DFT results

Q: What does r²SCAN+rVV10 give for the reaction O-H* + HfCl4 → O-HfCl3* + HCl (first ligand exchange) on amorphous InGaZnO4 with 6.9 OH per nm² (1.16 nm² cell) (remark: this method missed its lab check on barriers; a more strongly bound state lies off this path; one patch of a glass that a learned potential made)?
A: The activation energy from the adsorbed state is 1.14 eV and the effective energy barrier including the desorption step (largest climb from any state to any later state) is 1.33 eV.

Task: estimate the collision theory for hard spheres 5 Å across result for the gas-phase insertion reaction of SiH2 with GeCl4 giving GeCl3SiH2Cl (remark: not checked against measurements; no saddle was found, and the real rate may be far lower; may be far slower at low pressure).
Answer: log10 rate constant (upper bound, cm3 molecule-1 s-1, 100 °C, high-P limit) -9.4, log10 rate constant (upper bound, cm3 molecule-1 s-1, 200 °C, high-P limit) -9.3, log10 rate constant (upper bound, cm3 molecule-1 s-1, 300 °C, high-P limit) -9.3 and log10 rate constant (upper bound, cm3 molecule-1 s-1, 400 °C, high-P limit) -9.2

Q: What does r²SCAN give for the bcc Mo(110) / Ca-terminated CrB-type CaSi(010) junction (listed from the bottom up, matched at 15:6 surface cells, strained by up to 0.5%, each crystal's close-packed rows turned from the last one's by 19°) (remark: an idealized interface; a lower structure may exist)?
A: The net sheet charge density of the lower Mo (Bader partitioning) is -0.9 e/nm² and the net Bader charge per unit area on the top CaSi is 0.9 e/nm².

Task: estimate the r²SCAN with half a core hole result for an O atom (neighbours Ga at 1.87 Å (which has 4 O), Zn at 1.95 Å (4 O), Zn at 2.03 Å (5 O), Zn at 2.20 Å (5 O); 3.74 Å from the defect) at an O vacancy (charge +2; the missing O was bonded to 1 In, 1 Ga and 1 Zn; nearest metals Ga at 1.9 Å, In at 2.1 Å, Zn at 2.3 Å, Zn at 3.2 Å and Zn at 3.3 Å) in amorphous multicomponent oxide with In, Ga and Zn cations in a mole ratio of 1:1:4 (remark: such values missed their lab check; a learned potential made the glass; includes a lasting rearrangement of the glass).
Answer: O K-edge XAS onset shift vs. the same atom in the defect-free structure 0.51 eV and O K-edge absorption centroid shift relative to the same atom without the defect -0.21 eV